Calculations on the isolated neutral Ca–Cu diatomic system (energetically most favorable electronic state identified) with scalar-relativistic r2SCAN yield a highest occupied molecular orbital (HOMO) energy at r = 0.2 Å of -4.34 eV, a highest occupied molecular orbital (HOMO) energy at r = 0.25 Å of -4.52 eV, a highest occupied molecular orbital (HOMO) energy at r = 0.3 Å of -4.57 eV, a highest occupied molecular orbital (HOMO) energy at r = 0.35 Å of -4.90 eV, a highest occupied molecular orbital (HOMO) energy at r = 0.4 Å of -5.03 eV and a highest occupied molecular orbital (HOMO) energy at r = 0.45 Å of -3.87 eV.
With scalar-relativistic r2SCAN, we obtain for the isolated neutral Y–Nb diatomic system (energetically most favorable electronic state identified) a highest occupied molecular orbital (HOMO) energy at r = 1.4 Å of -3.86 eV, a highest occupied molecular orbital (HOMO) energy at r = 1.5 Å of -3.64 eV, a highest occupied molecular orbital (HOMO) energy at r = 1.6 Å of -3.26 eV, a highest occupied molecular orbital (HOMO) energy at r = 1.8 Å of -2.84 eV, a highest occupied molecular orbital (HOMO) energy at r = 2 Å of -3.44 eV and a highest occupied molecular orbital (HOMO) energy at r = 2.2 Å of -3.71 eV.
Calculations on the isolated neutral Fe–Os diatomic system (energetically most favorable electronic state identified) with scalar-relativistic r2SCAN yield a highest occupied molecular orbital (HOMO) energy at r = 1.3 Å of -3.87 eV, a highest occupied molecular orbital (HOMO) energy at r = 1.4 Å of -3.94 eV, a highest occupied molecular orbital (HOMO) energy at r = 1.5 Å of -4.03 eV, a highest occupied molecular orbital (HOMO) energy at r = 1.6 Å of -4.32 eV, a highest occupied molecular orbital (HOMO) energy at r = 1.8 Å of -4.47 eV and a highest occupied molecular orbital (HOMO) energy at r = 2 Å of -4.33 eV.
With scalar-relativistic r2SCAN, we obtain for the isolated neutral Ni–Au diatomic system (energetically most favorable electronic state identified) a highest occupied molecular orbital (HOMO) energy at r = 1.4 Å of -4.07 eV, a highest occupied molecular orbital (HOMO) energy at r = 1.5 Å of -3.98 eV, a highest occupied molecular orbital (HOMO) energy at r = 1.6 Å of -4.07 eV, a highest occupied molecular orbital (HOMO) energy at r = 1.8 Å of -4.04 eV, a highest occupied molecular orbital (HOMO) energy at r = 2 Å of -4.09 eV and a highest occupied molecular orbital (HOMO) energy at r = 2.2 Å of -4.51 eV.
With scalar-relativistic r2SCAN, we obtain for the isolated neutral N–Tl diatomic system (energetically most favorable electronic state identified) a highest occupied molecular orbital (HOMO) energy at r = 0.5 Å of -6.83 eV, a highest occupied molecular orbital (HOMO) energy at r = 0.6 Å of -6.36 eV, a highest occupied molecular orbital (HOMO) energy at r = 0.7 Å of -6.21 eV, a highest occupied molecular orbital (HOMO) energy at r = 0.8 Å of -6.12 eV, a highest occupied molecular orbital (HOMO) energy at r = 0.9 Å of -6.11 eV and a highest occupied molecular orbital (HOMO) energy at r = 1 Å of -6.18 eV.
Calculations on an isolated pair of neutral Li and Ir atoms (lowest electronic state found) with scalar-relativistic r2SCAN yield a highest occupied molecular orbital (HOMO) energy at r = 0.9 Å of -5.00 eV, a highest occupied molecular orbital (HOMO) energy at r = 1 Å of -4.81 eV, a highest occupied molecular orbital (HOMO) energy at r = 1.1 Å of -4.59 eV, a highest occupied molecular orbital (HOMO) energy at r = 1.2 Å of -4.36 eV, a highest occupied molecular orbital (HOMO) energy at r = 1.3 Å of -5.24 eV and a highest occupied molecular orbital (HOMO) energy at r = 1.4 Å of -5.43 eV.
With scalar-relativistic r2SCAN, we obtain for the isolated neutral Mo–Au diatomic system (energetically most favorable electronic state identified) a highest occupied molecular orbital (HOMO) energy at r = 1.4 Å of -4.03 eV, a highest occupied molecular orbital (HOMO) energy at r = 1.5 Å of -4.04 eV, a highest occupied molecular orbital (HOMO) energy at r = 1.6 Å of -4.02 eV, a highest occupied molecular orbital (HOMO) energy at r = 1.8 Å of -4.20 eV, a highest occupied molecular orbital (HOMO) energy at r = 2 Å of -4.42 eV and a highest occupied molecular orbital (HOMO) energy at r = 2.2 Å of -4.64 eV.
With scalar-relativistic r2SCAN, we obtain for the isolated neutral Ni–Bi diatomic system (energetically most favorable electronic state identified) a highest occupied molecular orbital (HOMO) energy at r = 1.4 Å of -5.09 eV, a highest occupied molecular orbital (HOMO) energy at r = 1.5 Å of -4.83 eV, a highest occupied molecular orbital (HOMO) energy at r = 1.6 Å of -4.63 eV, a highest occupied molecular orbital (HOMO) energy at r = 1.8 Å of -4.48 eV, a highest occupied molecular orbital (HOMO) energy at r = 2 Å of -4.49 eV and a highest occupied molecular orbital (HOMO) energy at r = 2.2 Å of -5.02 eV.
With scalar-relativistic r2SCAN, we obtain for a single gas-phase pair of neutral Mg atoms (energetically most favorable electronic state identified) a highest occupied molecular orbital (HOMO) energy at r = 1.4 Å of -4.14 eV, a highest occupied molecular orbital (HOMO) energy at r = 1.5 Å of -4.06 eV, a highest occupied molecular orbital (HOMO) energy at r = 1.6 Å of -3.93 eV, a highest occupied molecular orbital (HOMO) energy at r = 1.8 Å of -3.65 eV, a highest occupied molecular orbital (HOMO) energy at r = 2 Å of -3.40 eV and a highest occupied molecular orbital (HOMO) energy at r = 2.2 Å of -3.60 eV.
Calculations on the isolated neutral Na–Cr diatomic system (energetically most favorable electronic state identified) with scalar-relativistic r2SCAN yield a highest occupied molecular orbital (HOMO) energy at r = 1.6 Å of -3.86 eV, a highest occupied molecular orbital (HOMO) energy at r = 1.8 Å of -3.67 eV, a highest occupied molecular orbital (HOMO) energy at r = 2 Å of -3.57 eV, a highest occupied molecular orbital (HOMO) energy at r = 2.2 Å of -3.51 eV, a highest occupied molecular orbital (HOMO) energy at r = 2.4 Å of -3.47 eV and a highest occupied molecular orbital (HOMO) energy at r = 2.6 Å of -3.45 eV.
With scalar-relativistic r2SCAN, we obtain for an isolated pair of neutral Ti and Cs atoms (lowest electronic state found) a highest occupied molecular orbital (HOMO) energy at r = 1.3 Å of -4.02 eV, a highest occupied molecular orbital (HOMO) energy at r = 1.4 Å of -3.52 eV, a highest occupied molecular orbital (HOMO) energy at r = 1.5 Å of -2.98 eV, a highest occupied molecular orbital (HOMO) energy at r = 1.6 Å of -3.29 eV, a highest occupied molecular orbital (HOMO) energy at r = 1.8 Å of -3.02 eV and a highest occupied molecular orbital (HOMO) energy at r = 2 Å of -2.89 eV.
Calculations on the isolated neutral Rb–Rh diatomic system (energetically most favorable electronic state identified) with scalar-relativistic r2SCAN yield a highest occupied molecular orbital (HOMO) energy at r = 0.3 Å of -1.34 eV, a highest occupied molecular orbital (HOMO) energy at r = 0.35 Å of -2.31 eV, a highest occupied molecular orbital (HOMO) energy at r = 0.4 Å of -1.25 eV, a highest occupied molecular orbital (HOMO) energy at r = 0.45 Å of -2.84 eV, a highest occupied molecular orbital (HOMO) energy at r = 0.5 Å of -3.13 eV and a highest occupied molecular orbital (HOMO) energy at r = 0.6 Å of -3.26 eV.
Calculations on the isolated neutral Ga–Ba diatomic system (energetically most favorable electronic state identified) with scalar-relativistic r2SCAN yield a highest occupied molecular orbital (HOMO) energy at r = 0.3 Å of -2.36 eV, a highest occupied molecular orbital (HOMO) energy at r = 0.35 Å of -2.48 eV, a highest occupied molecular orbital (HOMO) energy at r = 0.4 Å of -1.85 eV, a highest occupied molecular orbital (HOMO) energy at r = 0.45 Å of -4.03 eV, a highest occupied molecular orbital (HOMO) energy at r = 0.5 Å of -3.09 eV and a highest occupied molecular orbital (HOMO) energy at r = 0.6 Å of -3.33 eV.
Calculations on the isolated neutral N–Cu diatomic system (energetically most favorable electronic state identified) with scalar-relativistic r2SCAN yield a highest occupied molecular orbital (HOMO) energy at r = 0.9 Å of -4.93 eV, a highest occupied molecular orbital (HOMO) energy at r = 1 Å of -5.54 eV, a highest occupied molecular orbital (HOMO) energy at r = 1.1 Å of -5.72 eV, a highest occupied molecular orbital (HOMO) energy at r = 1.2 Å of -5.85 eV, a highest occupied molecular orbital (HOMO) energy at r = 1.3 Å of -5.92 eV and a highest occupied molecular orbital (HOMO) energy at r = 1.4 Å of -5.94 eV.
With scalar-relativistic r2SCAN, we obtain for the isolated neutral K–Sc diatomic system (energetically most favorable electronic state identified) a highest occupied molecular orbital (HOMO) energy at r = 1.1 Å of -3.42 eV, a highest occupied molecular orbital (HOMO) energy at r = 1.2 Å of -2.97 eV, a highest occupied molecular orbital (HOMO) energy at r = 1.3 Å of -3.05 eV, a highest occupied molecular orbital (HOMO) energy at r = 1.4 Å of -2.86 eV, a highest occupied molecular orbital (HOMO) energy at r = 1.5 Å of -2.71 eV and a highest occupied molecular orbital (HOMO) energy at r = 1.6 Å of -2.59 eV.
Calculations on an isolated pair of neutral Pb and Bi atoms (lowest electronic state found) with scalar-relativistic r2SCAN yield a highest occupied molecular orbital (HOMO) energy at r = 1.6 Å of -4.40 eV, a highest occupied molecular orbital (HOMO) energy at r = 1.8 Å of -4.98 eV, a highest occupied molecular orbital (HOMO) energy at r = 2 Å of -5.46 eV, a highest occupied molecular orbital (HOMO) energy at r = 2.2 Å of -5.55 eV, a highest occupied molecular orbital (HOMO) energy at r = 2.4 Å of -5.25 eV and a highest occupied molecular orbital (HOMO) energy at r = 2.6 Å of -4.96 eV.